Calculated properties

DFT-r2SCAN gives Si at Ti's lattice site in an m-HfO2(010) stack between TiN(001) electrodes, excess O 3.7 nm⁻² (at interface 1, in the electrode monolayer next to the oxide, with 5 N–defect and 1 O–defect bonds, 9.4×10¹³ cm⁻²) (remark: one site in one model) a shortest bond distance from the Si atom, to a neighboring O of 1.67 Å and a Bader charge of the Si atom of 3.13 e.